{"compound": "gallium(III) nitride (GaN)", "system": "iron interstitial (Fe_i), orientation-averaged, defect charge +2, spin moment 4 μ_B, neglecting scattering by free electrons and holes", "method": "HSE06 (partly with r2SCAN force constants) + T-matrix and Boltzmann transport", "remark": "the same calculation in r2SCAN missed its lab check on dopants that give free carriers; the defect's scattering is probably a little low; leaves out scattering by the defect's spin or reorientation; the force constants are rough", "threshold defect concentration (lowering the lattice thermal conductivity at 300 K by 10%) [cm⁻³]": 3.2e+18, "threshold defect concentration (lowering the lattice thermal conductivity at 300 K by 50%) [cm⁻³]": 4.8e+19}